First-principles data

B-tantalum pentoxide in C2/c, K-for-Ta substitution (KTa) by r2SCAN (remark: this charge state isn't settled) → Bader charge of the K atom (defect charge +4) 0.87 e, Bader charge of the K atom (defect charge +1) 0.86 e, Bader charge of the K atom (defect charge -1) 0.85 e, Bader charge of the K atom (defect charge -4) 0.82 e
ferroelectric strontium bismuth tantalate, K-for-Bi substitution (KBi) by r2SCAN (remark: this charge state isn't settled) → Bader charge of the K atom (defect charge +3) 0.86 e, Bader charge of the K atom (defect charge +2) 0.86 e, Bader charge of the K atom (defect charge +1) 0.86 e, Bader charge of the K atom (defect charge -2) 0.85 e
K adatom on free-standing monolayer 2H-MoTe2 by HSE06 (remark: such sites, shapes and spins missed their lab check) → Bader charge of the K atom (charge 0) 0.87 e, distance from the K atom to its nearest neighbour, Te (charge -1) 3.35 Å, height of the K atom above the sheet's outer atomic plane (charge -1) 2.60 Å, Bader charge of the K atom (charge -1) 0.85 e
cubic diamond (carbon), interstitial K (K_i) by r2SCAN → Bader charge of the K atom (defect charge +1) 0.54 e, Bader charge of the K atom (defect charge 0) 0.49 e
hexagonal boron nitride, K-for-B substitution (KB) by r2SCAN+rVV10 → Bader charge of the K atom (defect charge -2) 0.78 e
ZnInGaO4 in R3m, K on Ga's site by r2SCAN → Bader charge of the K atom (defect charge -2) 0.77 e
beta-Si3N4 in P63/m, interstitial K by r2SCAN (remark: this charge state isn't settled) → Bader charge of the K atom (defect charge -1) 0.73 e
wurtzite ZnO in P63mc, K on Zn's site by r2SCAN → Bader charge of the K atom (defect charge -1) 0.77 e